Calculated properties

## SiSTe [P21/c]
HSE06+D3(BJ) results
median optical transition energy: 6.221 eV

## Na6AsPS8 [Pm]
N12 results
median optical transition energy: 6.910 eV
energy relative to the composition-weighted average of Na$_3$AsS$_4$ and Na$_3$PS$_4$ in their Pmn21 forms: 0.371 meV atom⁻¹